Computed values

According to r2SCAN+U+rVV10, Cl₆CrTl₂ (space group #225) has a net moment of 0.22 μB per atom.
At the r2SCAN level, Ni₃Sc (space group #166) shows a net moment of 0.17 μB per atom.